First-principles data

When manganese(IV) fluoride (space group P2₁/c) is calculated with r2SCAN+U+rVV10, the mean electron mass is 33.00 electron masses.
When CoCsBr₃ (space group C2/m) is calculated with r2SCAN+U+rVV10, the mean electron mass is 27.00 electron masses.
We ran r2SCAN+U on Y2CoRhO6 (space group P21/c) and found that its mean electron mass is 1.80 electron masses.
When MgBaGeS₄ (space group P2₁/m) is calculated with r2SCAN+rVV10, the mean electron mass is 0.82 electron masses.
We ran r2SCAN+U on TiPtMnO₆ (space group P3̄1c) and found that its mean electron mass is 2.00 electron masses.
When half-Heusler SnPtHf is calculated with r2SCAN meta-GGA, the mean electron mass is 0.77 electron masses.
When Tl2OsCl2F4 (space group C2/m) is calculated with r2SCAN meta-GGA, the mean electron mass is 30.00 electron masses.
When K2LaUTe4 (space group P2/m) is calculated with r2SCAN+rVV10, the mean electron mass is 0.52 electron masses.